First-principles data

Q: What does optB88-vdW give for Co₂PdMn in P2₁/m (remark: doubtful: it includes the strain energy of another functional's geometry)?
A: The formation energy is 0.13 eV/atom.

In the lab, GaN (P63mc) shows a formation enthalpy of -37.7 kcal/mol, or -0.817 eV/atom (standard heat of formation extracted from N2 equilibrium pressure curve, equilibrium N2 pressure).
Task: estimate the DFT-PBE result for wurtzite GaN in P63mc.
Answer: formation energy -0.46 eV/atom

Task: estimate the DFT (r2SCAN) result for ordered ZnS₀.₅Se₀.₅ in Cm.
Answer: formation energy -0.90 eV/atom

Q: What does PET-OMat-S (machine-learned potential) give for Au4N3Cl3 in C2?
A: The formation energy is 0.60 eV/atom.

Task: estimate the rev-vdW-DF2 result for GeSiCSn in P3m1.
Answer: formation energy 0.21 eV/atom

Q: What does DFT-PBE give for ordered CoPdSi₀.₅Ge₀.₅ in P3m1?
A: The formation energy is -0.19 eV/atom.

Q: What does DFT (LDA) give for TiTa₂NbO₈ in Immm (remark: doubtful: it includes the strain energy of another functional's geometry)?
A: The formation energy is -3.08 eV/atom.

Q: What does SevenNet-0 (machine-learned potential) give for ordered PdNi₃Ge₃.₅Si₀.₅ in Pm?
A: The formation energy is -0.36 eV/atom.

Task: estimate the PET-OMAD-S (machine-learned potential) result for ordered Ta₀.₂₅Nb₀.₇₅N in P3m1.
Answer: formation energy -0.88 eV/atom

Task: estimate the DFT-PBE result for Na₂Li₂OTe in R3̄m.
Answer: formation energy -0.88 eV/atom

Task: estimate the DFT-PBE result for ordered Cd₁.₅Zn₁.₅Ga in Amm2 (remark: doubtful: it includes the strain energy of another functional's geometry).
Answer: formation energy 0.11 eV/atom

Q: What does PET-OMat-S (machine-learned potential) give for ordered Na₀.₅Li₀.₅AuGe in Imm2?
A: The formation energy is -0.35 eV/atom.